Computed values

Task: estimate the HSE06+D3(BJ) result for a neutral selenium-site vacancy (site 1 of 3) in ordered GaSe0.75S0.25 in P-6m2 (relative to the pure elements, supercell of 48 atoms) (remark: doubtful: it includes the strain energy of another functional's geometry).
Answer: formation enthalpy 3.31 eV

Task: estimate the DFT (LDA) result for a neutral gallium-site vacancy in Hf2In4Ga in P4/mbm (relative to the pure elements, supercell of 28 atoms) (remark: doubtful: it includes the strain energy of another functional's geometry).
Answer: formation enthalpy 2.51 eV

Q: What does PET-MAD-S 1.6 (machine-learned potential) give for a neutral Sn interstitial in Zr5Sn3S in P63/mcm (36-atom cell, from the pure elements)?
A: The formation enthalpy is 5.21 eV.

Task: estimate the DFT-r2SCAN result for a neutral zinc-site vacancy (next to 3 Pd, 4 Pt and 1 Zn) in Pt3Pd2Zn4 in P-3m1 (relative to the pure elements, supercell of 36 atoms).
Answer: formation enthalpy 1.80 eV

Task: estimate the rVV10 result for neutral tellurium on the tungsten site in ordered TiW0.5Mo0.5Te4 in P-6m2 (relative to the pure elements, supercell of 48 atoms).
Answer: formation enthalpy 2.19 eV

Q: What does DFT-r2SCAN give for a neutral Se vacancy (site 2 of 2) in Cd6SSe2Te3 in Cm (36-atom cell, from the pure elements)?
A: The formation enthalpy is 2.91 eV.

Task: estimate the DFT-HSE06 result for a neutral interstitial carbon atom in TiCo2NiSi2 in P2_1/m (relative to the pure elements, supercell of 24 atoms) (remark: doubtful: it includes the strain energy of another functional's geometry).
Answer: formation enthalpy 0.80 eV

Task: estimate the DFT (LDA) result for a neutral antimony-site vacancy (next to 2 B) in InB4Sb5 in Cm (relative to the pure elements, supercell of 30 atoms) (remark: doubtful: it includes the strain energy of another functional's geometry).
Answer: formation enthalpy 0.79 eV

Q: What does r2SCAN+SOC give for a neutral aluminum-site vacancy (next to 6 Al and 6 Nb) in Nb2MoAlC2 in P3m1 (relative to the pure elements, supercell of 48 atoms) (remark: doubtful: it includes the strain energy of another functional's geometry)?
A: The formation enthalpy is 2.71 eV.

Q: What does DFT-HSE06 give for a neutral indium-site vacancy (next to 1 As, 2 P and 1 Sb) in ordered InP0.75As0.125Sb0.125 in Amm2 (relative to the pure elements, supercell of 32 atoms) (remark: doubtful: it includes the strain energy of another functional's geometry)?
A: The formation enthalpy is 3.02 eV.

Q: What does DFT-HSE06 give for neutral arsenic on the niobium site (site 2 of 2) in Nb4AlC2As in P-6m2 (relative to the pure elements, supercell of 32 atoms) (remark: doubtful: it includes the strain energy of another functional's geometry)?
A: The formation enthalpy is 4.45 eV.

Task: estimate the OFR2 result for a neutral interstitial oxygen atom in SrPtIn4 in P2_1/m (relative to the pure elements, supercell of 24 atoms) (remark: doubtful: it includes the strain energy of another functional's geometry).
Answer: formation enthalpy -2.65 eV

Task: estimate the r2SCAN+D3(BJ)-ATM result for a neutral aluminum-site vacancy (site 4 of 5) in ordered In0.125Al0.875N in Cm (relative to the pure elements, supercell of 32 atoms).
Answer: formation enthalpy 9.44 eV

Q: What does DFT-HSE06 give for a neutral germanium-site vacancy in LaNi2GeN in C2/c (relative to the pure elements, supercell of 30 atoms) (remark: doubtful: it includes the strain energy of another functional's geometry)?
A: The formation enthalpy is 2.39 eV.

Q: What does TM give for a neutral gallium-site vacancy (site 2 of 4) in Ga4Al2P3Sb3 in P3m1 (relative to the pure elements, supercell of 36 atoms) (remark: doubtful: it includes the strain energy of another functional's geometry)?
A: The formation enthalpy is 1.61 eV.

Task: estimate the r2SCAN+SOC result for neutral calcium on the barium site in ordered Ba0.5Ca0.5AuAs in P-3m1 (relative to the pure elements, supercell of 24 atoms).
Answer: formation enthalpy 0.62 eV

Q: What does DFT-r2SCAN give for a neutral tellurium-site vacancy in TiPd9Te2 in P4/mmm (relative to the pure elements, supercell of 24 atoms)?
A: The formation enthalpy is 1.60 eV.

Task: estimate the WC result for a neutral fluorine-site vacancy in Tl2PdCuF6 in I4/mmm (relative to the pure elements, supercell of 30 atoms) (remark: doubtful: it includes the strain energy of another functional's geometry).
Answer: formation enthalpy 2.79 eV

Q: What does r2SCAN+SOC give for a neutral rhodium-site vacancy in Ca6RhPt in P-31c (relative to the pure elements, supercell of 32 atoms) (remark: doubtful: it includes the strain energy of another functional's geometry)?
A: The formation enthalpy is 0.99 eV.

Q: What does DFT-r2SCAN give for a neutral Cs vacancy in Cs2MoBr6 in Fm-3m (36-atom cell, from the pure elements)?
A: The formation enthalpy is 4.46 eV.

Task: estimate the r2SCAN-L result for a neutral Ta vacancy in HfTaAl4 in F-43m (24-atom cell, from the pure elements).
Answer: formation enthalpy 2.46 eV

Task: estimate the DFT-PBEsol result for a neutral iridium-site vacancy in RuIrCu2Al8 in P422 (relative to the pure elements, supercell of 48 atoms).
Answer: formation enthalpy 2.43 eV

Task: estimate the DFT-PBEsol result for neutral tellurium on the zinc site (next to 1 S and 3 Te) in ordered ZnS0.125Se0.125Te0.75 in Pmm2 (relative to the pure elements, supercell of 32 atoms).
Answer: formation enthalpy 3.00 eV

Q: What does SG4 give for a neutral tungsten-site vacancy (site 3 of 4) in TaW in P-1 (in the tungsten-rich limit, using a cell of 32 atoms) (remark: doubtful: it includes the strain energy of another functional's geometry)?
A: The formation enthalpy is 4.12 eV.